First-principles data

RuTi (Pm-3m), Mn on Ru's site / optB86b-vdW on r2SCAN geometries (remark: not checked against measurements) / solution energy of Mn relative to bulk Mn and bulk Ru: 0.61 eV
Ta4N3 (I4/mmm), interstitial H (H(i)), most stable site, H next to 6 Ta, H taken from H2 gas / r2SCAN+rVV10 on rescaled r2SCAN geometries (remark: not checked against measurements) / heat of solution without zero-point correction: -0.06 eV / dissolution energy with r2SCAN zero-point correction: -0.06 eV
TiSi2 (Cmcm), Mo on Si's site, the lowest of the inequivalent sites / r2SCAN (remark: not checked against measurements) / solution energy of Mo relative to bulk Mo and bulk Si: 1.30 eV
TaB2 (P6/mmm), Ga dopant on a Ta site (Ga(Ta)) / optB86b-vdW on r2SCAN geometries (remark: not checked against measurements) / solution energy of Ga relative to bulk Ga and bulk Ta: 3.98 eV
an extra Co atom in amorphous La2Hf2O7, charge +1, Fermi level at mid-gap, mean over cells' lowest sites / HSE06 on r2SCAN geometries (remark: not checked against measurements; a learned potential made the glass; the glass settled further in some cells) / solution energy relative to a free cobalt atom: -2.80 eV
Pd2Si (P-62m), Al dopant on a Pd site (Al(Pd)), the lowest of the inequivalent sites, rich limits set by the pure elements or spontaneous vacancies, ignoring other compounds / r2SCAN (remark: not checked against measurements) / solution energy of Al under Pd-rich conditions, relative to bulk Al: 0.49 eV / solution energy of Al under Si-rich conditions, relative to bulk Al: -0.54 eV
Ni2Al3 (P-3m1), interstitial I (I(i)), most stable site, I taken from HI with release of H2 / PBEsol on rescaled r2SCAN geometries (remark: not checked against measurements; the lowest interstitial has a host atom off its site, which may take a high barrier to reach; in the undisturbed crystal it would dissolve less, bind to vacancies much more strongly and perhaps move faster) / heat of solution without zero-point correction: 3.82 eV / dissolution energy with r2SCAN zero-point correction: 3.84 eV
NbN (P-6m2), Mn dopant on a N site (Mn(N)) / RPBE on r2SCAN geometries (remark: not checked against measurements) / solution energy of Mn relative to bulk Mn and N2: 6.50 eV
WN (Pm-3m), Sn dopant on a W site (Sn(W)) / optB86b-vdW on r2SCAN geometries (remark: not checked against measurements) / solution energy of Sn relative to bulk Sn and bulk W: 4.18 eV
Hf_i in amorphous Ti47N33O20, relaxed from the largest voids, mean over sites / PBEsol on r2SCAN geometries (remark: not checked against measurements; a learned potential made the glass) / E_sol (ref. bulk Hf): -1.03 eV
IrO2 (P42/mnm), Ta dopant on an Ir site (Ta(Ir)) / r2SCAN (remark: not checked against measurements) / solution energy of Ta relative to bulk Ta and bulk Ir: -6.34 eV
NiAl (Pm-3m), Nb dopant on a Ni site (Nb(Ni)), rich limits set by the pure elements or spontaneous vacancies, ignoring other compounds / optB86b-vdW on r2SCAN geometries (remark: not checked against measurements) / solution energy of Nb under Ni-rich conditions, relative to bulk Nb: 2.57 eV / solution energy of Nb under Al-rich conditions, relative to bulk Nb: 1.51 eV
NbB2 (P6/mmm), Ag on B's site / RPBE on r2SCAN geometries (remark: not checked against measurements) / solution energy of Ag relative to bulk Ag and bulk B: 4.83 eV
Si_i in amorphous ZrB2, relaxed from the largest voids, mean over sites / PBEsol on r2SCAN geometries (remark: not checked against measurements; a learned potential made the glass) / E_sol (ref. bulk Si): -0.01 eV
La2Si2O7 in non-crystalline form, one H2 molecule, at one cell's lowest site, centred 2.55 Å from the nearest atom of the undisturbed glass, closest contact H to O 2.25 Å / PBE0-D3(BJ) on r2SCAN+rVV10 geometries (remark: not checked against measurements; a learned potential made the glass) / energy of solution from the gas phase (negative if energetically favourable): -0.09 eV
Ti2CN (I41/amd), Ga dopant on a Ti site (Ga(Ti)), an ordered alloy / optB86b-vdW on r2SCAN geometries (remark: not checked against measurements) / solution energy of Ga relative to bulk Ga and bulk Ti: 4.70 eV
an extra V atom in amorphous MoN, relaxed from the largest voids, mean over sites / r2SCAN (remark: not checked against measurements; a learned potential made the glass) / E_sol (ref. bulk V): -1.13 eV
HfC (Fm-3m), Au dopant on a C site (Au(C)), rich limits set by the pure elements or spontaneous vacancies, ignoring other compounds / PBEsol on r2SCAN geometries (remark: not checked against measurements) / solution energy of Au under Hf-rich conditions, relative to bulk Au: 3.23 eV / solution energy of Au under C-rich conditions, relative to bulk Au: 4.45 eV
TaN (P-6m2), Na on Ta's site / PBEsol on r2SCAN geometries (remark: not checked against measurements; a structure wasn't relaxed in its final electronic state) / solution energy of Na relative to bulk Na and bulk Ta: 3.98 eV
ScAl (Pm-3m), S bound to the Al vacancy, S next to 1 Al and 4 Sc, including the vacancy's formation, S taken from S2 gas, removed Al referred to the pure element / RPBE on rescaled r2SCAN geometries (remark: not checked against measurements) / heat of solution without zero-point correction: -0.85 eV / dissolution energy with r2SCAN zero-point correction: -0.82 eV
CoSi2 (Fm-3m), Ga dopant on a Si site (Ga(Si)), rich limits set by the pure elements or spontaneous vacancies, ignoring other compounds / optB86b-vdW on r2SCAN geometries (remark: not checked against measurements) / solution energy of Ga under Co-rich conditions, relative to bulk Ga: 0.01 eV / solution energy of Ga under Si-rich conditions, relative to bulk Ga: 0.68 eV
a-SiBCN containing 8 at.% H (Si28B24N54C8H10 cell), one NO molecule, at one cell's lowest site, centred 3.01 Å from the nearest atom of the undisturbed glass, closest contact N to H 2.44 Å / r2SCAN+rVV10 (remark: not checked against measurements; the glass is a bond-switching model; the search can miss sites where the gas takes an electron or reacts; for the intact gas, which may also react with the glass) / energy of solution from the gas phase (negative if energetically favourable): -0.50 eV / vibrational zero-point contribution to the solution energy E_sol: 0.03 eV
RhSi (Pnma), Ca on Si's site, rich limits set by the pure elements or spontaneous vacancies, ignoring other compounds / RPBE on r2SCAN geometries (remark: not checked against measurements) / solution energy of Ca under Rh-rich conditions, relative to bulk Ca: 1.09 eV / solution energy of Ca under Si-rich conditions, relative to bulk Ca: 2.67 eV
IrSi (Pnma), K dopant on an Ir site (K(Ir)) / RPBE on r2SCAN geometries (remark: not checked against measurements) / solution energy of K relative to bulk K and bulk Ir: 5.47 eV